Simulation summary

According to DFT-PBEsol, a CsNiCl3(11-20) slab in P6_3/mmc (7.1 Å film) has a max. atomic spin moment ms of 1.434 Bohr magnetons.